First-principles data

| Crystal | Symmetry | Method | Result |
|---|---|---|---|
| Ba4Ga2O7 | P21/c | HSE06 | calculated band gap 5.04 eV |
| Bi3Nb12WO36 | P1, #1 | r2SCAN | net magnetic moment 0.02 μB/atom |